Y2Ge2O7 in P21/c
functional: r²SCAN
clamped-ion permittivity ε_∞ computed with the r2SCAN functional: 3.32

monoclinic perovskite bismuth scandate
functional: r²SCAN
clamped-ion permittivity ε_∞ computed with the r2SCAN functional: 5.27

luzonite Ga3AlAs4 in P-43m
functional: r²SCAN
clamped-ion permittivity ε_∞ computed with the r2SCAN functional: 10.61

Ca2Pd3O8 in R-3m
functional: r²SCAN
clamped-ion permittivity ε_∞ computed with the r2SCAN functional: 6.23

Cu6TaNbTe8 in P-4m2
functional: r²SCAN
clamped-ion permittivity ε_∞ computed with the r2SCAN functional: 8.71

Li4Ta3NbO12 in R3
functional: r²SCAN
clamped-ion permittivity ε_∞ computed with the r2SCAN functional: 4.72

Mg2VN3 in Cmc21
functional: r²SCAN
clamped-ion permittivity ε_∞ computed with the r2SCAN functional: 5.69

Ca3AsI3 in I4132
functional: r²SCAN
clamped-ion permittivity ε_∞ computed with the r2SCAN functional: 4.64

Hf3GeO8 in I-42m
functional: r²SCAN
clamped-ion permittivity ε_∞ computed with the r2SCAN functional: 4.52

CuCdGaS3 in Cm
functional: r²SCAN
clamped-ion permittivity ε_∞ computed with the r2SCAN functional: 7.17

Sc4O4Se3 in Amm2
functional: r²SCAN
clamped-ion permittivity ε_∞ computed with the r2SCAN functional: 11.49

barium tetratitanate (BaTi4O9) in Pmmn
functional: r²SCAN
clamped-ion permittivity ε_∞ computed with the r2SCAN functional: 5.21

K3AlO3 in C2/m
functional: r²SCAN
clamped-ion permittivity ε_∞ computed with the r2SCAN functional: 2.60

TaNbO4 in I41
functional: r²SCAN
clamped-ion permittivity ε_∞ computed with the r2SCAN functional: 10.91

scandium(III) selenide (Sc2Se3) in Fddd
functional: r²SCAN
clamped-ion permittivity ε_∞ computed with the r2SCAN functional: 8.38

orthorhombic lanthanum scandate in Pnma
functional: r²SCAN
clamped-ion permittivity ε_∞ computed with the r2SCAN functional: 4.63

Ca2PI in R-3m
functional: r²SCAN
clamped-ion permittivity ε_∞ computed with the r2SCAN functional: 5.45

hafnium orthosilicate (HfSiO4) in I41/amd
functional: r²SCAN
clamped-ion permittivity ε_∞ computed with the r2SCAN functional: 3.71
experiment: HfSiO4 (phase not stated): electronic permittivity 3.8

Cu2GaBSe4 in I-4
functional: r²SCAN
clamped-ion permittivity ε_∞ computed with the r2SCAN functional: 9.01

Na2Cd3F8 in R-3m
functional: r²SCAN
clamped-ion permittivity ε_∞ computed with the r2SCAN functional: 2.09

Cu2CdIn2Se5 in C2221
functional: r²SCAN
clamped-ion permittivity ε_∞ computed with the r2SCAN functional: 11.99